Sc2CBr2 (R-3m); r²SCAN + SOC; valence-band spin splitting: 0.00 meV; valence-band spin-splitting coefficient α: 0.00 eV Å; spin-orbit-induced spin splitting in the conduction band: 0.00 meV; CB spin-splitting coefficient α: 0.00 eV Å
CsIn2Sn2Br7 (Imm2); r²SCAN + SOC; valence-band spin splitting: 51 meV; spin-orbit-induced spin splitting in the conduction band: 120 meV
Cs2KAl3F12 (R-3m); r²SCAN + SOC; valence-band spin splitting: 0.00 meV; valence-band spin-splitting coefficient α: 0.00 eV Å; spin-orbit-induced spin splitting in the conduction band: 0.00 meV; CB spin-splitting coefficient α: 0.00 eV Å
RbKSb2O4 (C2); r²SCAN + SOC; valence-band spin splitting: 0.00 meV; spin-orbit-induced spin splitting in the conduction band: 0.00 meV
ordered Hg0.4Cd0.4Zn0.2Te (I-4m2); r²SCAN + SOC; valence-band spin splitting: 0.00 meV; spin-orbit-induced spin splitting in the conduction band: 0.00 meV; CB spin-splitting coefficient α: 0.09 eV Å
LaNb3O9 (C2); r²SCAN + SOC; valence-band spin splitting: 0.00 meV; spin-orbit-induced spin splitting in the conduction band: 23 meV
ordered Cs1.5Rb0.5TeO3 (P-3m1); r²SCAN + SOC; valence-band spin splitting: 0.00 meV; valence-band spin-splitting coefficient α: 0.00 eV Å; spin-orbit-induced spin splitting in the conduction band: 0.00 meV; CB spin-splitting coefficient α: 0.00 eV Å
LiCeBr5 (C2/c); r²SCAN + SOC; valence-band spin splitting: 0.00 meV; valence-band spin-splitting coefficient α: 0.00 eV Å; spin-orbit-induced spin splitting in the conduction band: 0.00 meV; CB spin-splitting coefficient α: 0.00 eV Å